Calculated properties

DFT (r2SCAN) gives hcp Ru [P63/mmc] a formation energy of 0.0 eV per atom.

r2SCAN+rVV10 gives Ge₂Sb₂Se₅ [P3̄m1] a density of 5.79 g/cm³ and a cohesive energy of 3.25 eV/atom.